Simulation summary

| compound | symmetry | method | result |
|---|---|---|---|
| ZrTe2I2 | Cm | r2SCAN+D4 | volume 39.9 Å³/atom |
| Al₂Be₃Si₅C₈ | R3m, no. 160 | LDA | calculated band gap 1.59 eV |
| MnHgRb₂F₆ | Fm3̄m, no. 225 | r2SCAN+U | magnetic moment 0.00 μB/atom |
| Nb₂EuSi₂C | P4/mmm, no. 123 | r2SCAN | formation energy -0.56 eV/atom |